Crystal; Space group; System; Functional; Remark; Result
zinc-blende GaAs; F-43m; interstitial Rh, net spin 2 μB at charge +1 and 1 μB at charge 0; DFT-r2SCAN; such values missed their lab check; "photoluminescence linewidth at 0 K for recombination of a conduction-band electron with the defect in charge state +1 0.07 eV; emission bandwidth at 0 K for hole capture by a center of charge 0 0.12 eV"
oxygen vacancy with incorporated fluorine near the interface between amorphous HfO₂ and the amorphous Al₂O₃ beneath it; -; 1.9 Å into the amorphous Al2O3 from interface 1; DFT-r2SCAN; "one site in one model; not checked against measurements"; "E_bind of F (isolated-atom reference, positive = stable against loss of the atom), same charge +1 with and without the atom 7.41 eV; binding energy E_b referenced to an isolated F atom, positive for a bound state, for the Fermi level at the conduction band minimum of amorphous HfO₂ 5.76 eV"
cubic scandium oxide; -; F_O-N_O, in its lowest form at each charge; DFT-r2SCAN; "the supercell may bias an open shell's anisotropy; not checked against measurements"; "lowest (most negative or least positive) strain derivative of the formation energy among defect orientations, (001) biaxial tension, charge state -1, Fermi level at the valence band maximum -92 meV/%; biaxial strain coefficient of the defect formation energy ((001) plane, tensile positive), highest value over all orientations, charge state -1, Fermi energy at the valence-band edge -72 meV/%; lowest slope of formation energy vs. tensile strain among defect orientations, uniaxial stress along [110], charge -1, Fermi level at the valence band maximum -46 meV/%; max ∂E_form/∂ε for [110] uniaxial stress, tension positive, maximum taken over orientations, charge state q = -1, ε_F = VBM -9 meV/%"
Mo(211) + 6.2 Br/nm² (adsorbed on the bare surface); -; 0.97 nm² cell; r²SCAN+rVV10; "from a provisional projection; r2SCAN+rVV10's magnetism here may be an artefact"; "arithmetic mean of the Br-Mo ICOHP over added Br atoms bonded to 2 Mo -2.49 eV; mean Br-Mo bond order (ICOBI) for added Br bonded to 2 Mo 0.40"
bare Ru(0001); -; "C atom (bonded to H, N and C, and to Ru of the surface; one of 2 alike) of intact adsorbed imidazole, coverage 0.99 per nm²"; PBEsol ΔSCF on r²SCAN+rVV10 geometries; not checked against measurements; core-level C 1s binding-energy shift (relative to C bonded to H, C and N in gaseous imidazole, a mean over 2 such atoms, after adding the adsorbate-free surface's work function) -0.95 eV
gaseous TeEtF; -; name: ethylfluorotellurium; binary-encounter-Bethe (BEB) theory on G0W0 levels//ωB97X-D3(BJ); not checked against measurements; "electron-impact TICS at 10 eV 0.483 Å²; electron-impact TICS at 12 eV 1.14 Å²; electron-impact TICS at 15 eV 2.34 Å²; electron-impact TICS at 20 eV 4.95 Å²; electron-impact TICS at 30 eV 8.67 Å²; electron-impact TICS at 50 eV 11.5 Å²"
aluminum nitride; -; B_Al-Ca_Al, charge +1, spin 1, about C1 symmetry, nucleus: B with 3 N at 1.45 to 1.54 Å, part of the defect, 2.82 Å from the atom with the most spin; DFT-HSE06; -; "¹¹B quadrupolar coupling constant C_Q 3.48 MHz; asymmetry parameter of the electric-field-gradient (EFG) tensor 0.25; site spin magnetisation (Voronoi-cell integration) -0.001 electrons; N_p↑ − N_p↓ in the atom's PAW sphere -0.004 electrons"
CaF2(111); -; reaction Ca(CO)2* + 2 F* → Ca vacancy + CaF2(CO)2(g) at a top Ca atom (originally bonded to 7 F), 1.52 nm² cell; ωB97M-V//r²SCAN+rVV10; "not checked against measurements; a state may be metastable"; energy required for desorption of the etch product 3.35 eV
gas-phase ligand-exchange reaction BBr(CH₂CH₃)₂ + Zn(C₂H₅)₂ → B(CH₂CH₃)₃ + Zn(C₂H₅)Br; -; -; ωB97M-V//ωB97X-D3(BJ); -; "Eckart tunneling coefficient of the highest-lying transition state at 100 °C 1; Eckart tunneling coefficient of the highest-lying transition state at 200 °C 1; Eckart tunneling coefficient of the highest-lying transition state at 300 °C 1; Eckart tunneling coefficient of the highest-lying transition state at 400 °C 1"
threefold-coordinated Si with two C and one O neighbours near the SiO₂/3C-SiC(001) interface; -; 0.8 Å into the 3C-SiC from interface 2; DFT-HSE06; "one site in one model; this method failed its lab check"; "transition level above valence band of 3C-SiC (+1/0) 1.85 eV; transition level below conduction band of 3C-SiC (+1/0) 0.37 eV; (+1/0) charge transition level above the VBM of amorphous SiO₂ 3.95 eV; (+1/0) charge transition level below the CBM of amorphous SiO₂ 3.52 eV"
O vacancy near the interface of amorphous Al₂O₃ on one-layer MoS₂; -; 2.1 Å into the amorphous Al2O3 from interface 1, at a site bonded to 3 Al; HISS; "one site in one model; a nearby site is lower; a lower state of another sort isn't counted; includes a wider rearrangement of the stack; not converged with the cell's size; an unsure charge correction; a lower structure may be missing; the same calculation in HSE06 missed its lab check"; defect effective U parameter centered on charge state +1 -1.46 eV
cubic Y2O3; Ia-3; interstitial O, net spin 1 μB at charge -1 and 0 μB at charge -2; DFT-r2SCAN; "one charge is never the lowest (negative U); the host also self-traps holes; from an extrapolated curve; such barriers missed their lab check, and real ones can be far lower"; "classical hole-capture energy barrier from the crossing of the configuration-coordinate curves, initial charge -2 0.01 eV; Marcus barrier height for hole trapping at the defect with charge -2 0.00 eV"
Si(100) slab with N surface coverage of 3.4 atoms per square nanometre, built from the bare p(2×2) surface with buckled dimers; -; reaction NH3(g) → N(surface) + 3/2 H2(g), 1.18 nm² cell; RPBE//r²SCAN+rVV10; "r2SCAN+rVV10 missed its lab check on metals; a rebuilt layer, which a real surface needn't reach"; coverage-averaged reaction energy, 0 → this coverage -0.03 eV
one Mg atom on free-standing pristine monolayer GaS; -; -; r²SCAN+rVV10; "this method missed its lab check; the highest hop lies on one face, not in the crossing"; "E_TS − E_free atom for penetration through the sheet 1.13 eV; saddle-point energy for Mg permeation through the sheet, relative to bulk Mg 2.94 eV"
reaction CH₃C(O)CHC(CH₂)O* → CH₃C(O)CHCCH₂* + O* on Si-terminated PtSi(011) (axes b < a < c) precovered with 15.8 Si per nm²; -; 1.58 nm² cell; r²SCAN+rVV10//rev-vdW-DF2; "the same calculation in rev-vdW-DF2 missed its lab check on clean surfaces' barriers; the surface itself rearranges; the layer rearranges into a higher form than its reference, and a lower one may exist; the search may have missed a lower arrangement of the layer; the barrier may be too low, as DFT didn't follow the whole path; the clean surface was searched harder than the layer"; ΔΔE_TS (covered − clean, each vs. gas phase) 0.09 eV
clean cobalt (0001) surface; -; ordered monolayer of the thiol C11H25NS (R-SH → RS* + ½ H2, R = 11-aminoundecyl), 4.76 molecules per nm², 1 per cell; BEEF-vdW on rev-vdW-DF2 geometries; not checked against measurements; "energy of reaction per attached molecule starting from the unfunctionalised substrate and the gas (negative if downhill) -1.89 eV; bare-substrate work function 5.13 eV"